Y2Ag2TeSSe2 (Cm)
functional: HSE
remark: doubtful: it includes the strain energy of another functional's geometry
enthalpy of mixing ΔH_mix from the Cmm2 end members YAgSSe and YAgTeSe: 5.950 meV atom⁻¹